DFT results

We ran LDA on a two-dimensional crystal of MoS2 (+3% biaxial strain in its plane) and found that its electron affinity is 4.81 eV. We ran PBE0@PBE on a two-dimensional crystal of TlTeCl and found that its electron affinity is 5.06 eV. We ran SCAN on a sheet of GeSb2Te4 and found that its electron affinity is 4.27 eV. When a two-dimensional crystal of SnSSe (+2.25% uniaxial strain in its plane, at right angles to a shortest lattice vector, other dimensions held) is calculated with LDA, the electron affinity is 5.74 eV. When a sheet of HfZrS4 (+2% uniaxial strain in its plane, at right angles to a shortest lattice vector) is calculated with PBE, the electron affinity is 5.21 eV. We ran PBE+D3(BJ) on a two-dimensional crystal of Sb6SSe2Te6 (remark: doubtful) and found that its electron affinity is 4.16 eV. When a sheet of CoNiBr4 is calculated with LDA+U, the electron affinity is 5.12 eV. We ran PBEsol on a sheet of SnBi2Se4 (remark: doubtful) and found that its electron affinity is 5.16 eV. We ran revPBE on a two-dimensional crystal of WS2 (+1% biaxial strain in its plane) and found that its electron affinity is 4.04 eV. We ran HSE06 on a two-dimensional crystal of ordered W0.5Mo0.5S2 and found that its electron affinity is 4.11 eV. We ran HSE06@PBE on a two-dimensional crystal of BiSbSeTe2 (remark: doubtful) and found that its electron affinity is 4.29 eV. We ran PBE on a two-dimensional crystal of Ga6TeSe3S2 (remark: doubtful) and found that its electron affinity is 4.16 eV. When a sheet of SnAsSe3 (+2.4% uniaxial strain in its plane, at right angles to a shortest lattice vector) is calculated with HSE03 (remark: doubtful: the k-points may have missed a band edge, or a crossing of bands), the electron affinity is 4.44 eV. When a two-dimensional crystal of ordered Cd0.5Zn0.5Cl2 is calculated with LDA+U, the electron affinity is 3.78 eV. We ran SCAN on a two-dimensional crystal of PbSnSSe (remark: doubtful) and found that its electron affinity is 2.70 eV. When a two-dimensional crystal of SnZrS4 (on the lattice of TiSnS4) is calculated with RPBE, the electron affinity is 6.07 eV.